Calculated properties

SrLa₂SnO₆ (space group R3, No. 146), -1% equibiaxial strain in (0001) by DFT-HSE06 => m_e* 0.50 m_e
SnPbMg₂Se₂Te₂ (space group P3m1, No. 156) by DFT (LDA) => m_e* 0.32 m_e
ordered GeSe₀.₅Te₀.₅, 2D slab by DFT (LDA) => m_e* 0.09 m_e
BaAl2O4 (space group P6322) by mBJ => m_e* 0.52 m_e
C6N6O3 (space group P21), +1.5% biaxial strain in the (001) plane by PBEsol+D3 (remark: doubtful: the cell may not be fully relaxed) => m_e* 2.82 m_e
Zn2Pb2SSe2Te (space group Amm2) by DFT-PBEsol (remark: doubtful) => m_e* 0.32 m_e
C₂₆H₁₂S₈ (space group P-1, No. 2), under 1 GPa by r²SCAN+D3(BJ) (remark: doubtful) => m_e* 2.14 m_e
PdPbF₆ (space group R-3m, No. 166) by vdW-DF-C09 => m_e* 0.62 m_e